Computed values

compound, space group, system, functional, remark, result
3C-carborundum, -, "iron dopant on a silicon site, neutral, defect concentration 1 × 10²⁰ cm⁻³", PBEsol (partly with r2SCAN force constants) + T-matrix and Boltzmann transport, "the same calculation in r2SCAN missed its lab check; may not be converged in the phonon mesh; from a small supercell, whose images affect the defect strongly", phonon thermal conductivity kph at room temperature for a Casimir length of 20 nm 30.0 W/m-K; phonon thermal conductivity kph at room temperature for a Casimir length of 100 nm 68.2 W/m-K; phonon thermal conductivity kph at room temperature for a Casimir length of 1000 nm 131 W/m-K
beta-gallia, -, "nitrogen dopant on an oxygen site, three-coordinate oxygen site bonded to two tetrahedral gallium atoms, defect charge -1, 1 × 10²⁰ defects per cm³, scattering by free carriers excluded, orientationally averaged", r2SCAN + T-matrix and Boltzmann transport, this method missed its lab check on dopants that give free carriers; the defect's scattering is probably a little low, phonon thermal conductivity kph at room temperature for a Casimir length of 20 nm 5.94 W/m-K; phonon thermal conductivity kph at room temperature for a Casimir length of 100 nm 9.79 W/m-K; phonon thermal conductivity kph at room temperature for a Casimir length of 1000 nm 14.9 W/m-K
alpha-aluminium oxide, R-3c, "chlorine dopant on an oxygen site, q = +1, defect density 1×10²⁰ cm⁻³, without phonon-carrier scattering, orientational average", PBEsol (partly with r2SCAN force constants) + T-matrix and Boltzmann transport, the same calculation in r2SCAN missed its lab check on dopants that give free carriers, "κL (300 K, defect mass perturbation only) 35.0 W/m-K"
IGZO, R3m, "aluminum dopant on a zinc site, ordered host, defect charge +1, defect density 1E20/cm³, carrier scattering of phonons omitted, direction-averaged", PBEsol (partly with r2SCAN force constants) + T-matrix and Boltzmann transport, "the same calculation in r2SCAN missed its lab check on dopants that give free carriers; the defect's scattering is probably a little low; the real, disordered material conducts heat much less well", lattice thermal conductivity at room temperature with defect scattering from force-constant changes only 21.8 W/m-K